Task: estimate the rev-vdW-DF2 result for the reaction Mo((CH3)3CN)2(N(CH3)2)2* → Mo((CH3)3CN)2(N(CH3)2)* + N(CH3)2* on Si-terminated tetragonal MoSi2(112) precovered with 1.8 (CH3)3CN per nm² (1.65 nm² cell) (remark: the barrier may be far too high, as the path may not begin at the reactant's lowest pose; the surface itself rearranges; the layer rearranges into a higher form than its reference, and a lower one may exist).
Answer: Mo-N distance in the transition state (breaking bond) 3.13 Å, magnitude of the transition state's imaginary frequency (rigid slab) 89 cm-1, net Bader charge on the adsorbate in the transition state -1.69 e and zero-point correction to the forward barrier -0.01 eV

Q: What does ωB97M-V/SMD//B3LYP-D4 give for F⁻-induced Si–Si bond scission in the silicon model cluster SiF3–SiH2OH in water (3 additional explicit water molecules, 1 M etchant, associative pathway, not the lowest path found) (remark: this method missed its lab check)?
A: The Gibbs energy barrier at 25 °C (largest rise from the reactants or any minimum reached first) is 83.7 kJ/mol.